Calculations on N₂TaW (P3m1) with HISS yield a density of states within about 0.4 eV of the Fermi level of 0.414 states/eV per atom.